Within r2SCAN, the twin boundary on the (323) plane of β-Sn (remark: not checked against measurements) is found to have a work of cleaving the perfect crystal on the boundary's planes of 1.01 J/m².